Formula & Symmetry & System & Functional & Remark & Average outward displacement of the defect's nearest neighbors [Å] & Maximum atomic displacement in the host lattice [Å] \\
\hline
Pd5Ag & P4/mmm & Vac(Pd) (q = 0) (site 2 of 3), 54 atoms/cell & r²SCAN & - & -0.037 & 0.061 \\
In2AlPAs2 & P3m1 & Vac(P) (q = 0) (next to 3 Al and 1 In), 48 atoms/cell & r²SCAN & - & -0.110 & 0.870 \\
Ta2Fe3Co & R-3m & Co(Fe) (q = 0), 24 atoms/cell & r²SCAN & - & -0.004 & 0.017 \\
NbPd14Ag & P4/mmm & neutral Pd vacancy (site 3 of 5), 32-atom cell & r²SCAN & - & -0.028 & 0.036 \\
Mg5Rh6Sn & C2/m & Vac(Rh) (q = 0) (next to 6 Mg and 2 Sn), 36 atoms/cell & r²SCAN & - & -0.030 & 0.060 \\
Ti4Fe3Pd & P4/mmm & Vac(Fe) (q = 0) (site 1 of 3), 32 atoms/cell & r²SCAN & doubtful & -0.041 & 0.041 \\
KLaGeSe4 & P21 & Vac(Se) (q = 0) (site 1 of 4), 28 atoms/cell & r²SCAN & - & -0.502 & 0.534 \\
CaRuO4 & I41 & neutral Ca vacancy, 24-atom cell & r²SCAN & - & 0.080 & 0.133 \\
AgNi2GaF8 & Cmmm & Vac(F) (q = 0) (4-fold site), 24 atoms/cell & r²SCAN & - & -0.423 & 1.226 \\
TiNi5Si & P4/mmm & Vac(Ni) (q = 0) (11-fold site), 28 atoms/cell & r²SCAN & - & -0.017 & 0.106 \\
K2NaLiTe2 & P-4m2 & neutral Li-on-Na antisite, 48-atom cell & r²SCAN & - & -0.135 & 0.137 \\
La3MoO6 & R-3 & neutral La vacancy, 40-atom cell & HSE & not the ground state & 0.312 & 0.559 \\
CuGaCr4S8 & F-43m & Cu(Cr) (q = 0), 28 atoms/cell & r²SCAN & not the ground state & 0.013 & 0.049 \\
CaCO3-IIIb & - & Vac(Ca) (q = 0) (8-fold site), 40 atoms/cell & r²SCAN & - & 0.122 & 0.287 \\
spinel NiCo2S4 & - & S(Ni) (q = 0), 28 atoms/cell & r²SCAN & - & 0.184 & 0.212 \\
UNi2Al3 & Cmmm & Vac(Al) (q = 0) (site 2 of 2), 36 atoms/cell & GGA-PBEsol & - & -0.147 & 0.356 \\
ordered AlP0.5As0.25Sb0.25 & Amm2 & Vac(P) (q = 0), 48 atoms/cell & r²SCAN & - & -0.071 & 0.711 \\
AlPS2Se2 & P222 & Vac(Al) (q = 0) (next to 4 S), 24 atoms/cell & r²SCAN+D3(BJ) & - & -0.040 & 0.735 \\
YbCu4Al8 & Immm & neutral Yb-on-Cu antisite, 26-atom cell & r²SCAN & - & 0.128 & 0.162 \\
Ag6InSb & P4/mmm & neutral Sb vacancy, 32-atom cell & r²SCAN & - & -0.076 & 0.099 \\
NbSi7C8 & P-4m2 & Vac(Si) (q = 0) (site 3 of 3), 64 atoms/cell & r²SCAN & - & 0.162 & 0.162 \\
Nb2WTiC4 & R3m & Ti(W) (q = 0), 32 atoms/cell & r²SCAN & - & -0.005 & 0.088 \\
La2Rh3AuGa4 & P-4m2 & Vac(La) (q = 0), 30 atoms/cell & r²SCAN & - & -0.043 & 0.186 \\
Mg2BeCd3Te6 & P3m1 & neutral Te-on-Be antisite, 48-atom cell & HSE & - & 0.377 & 0.421 \\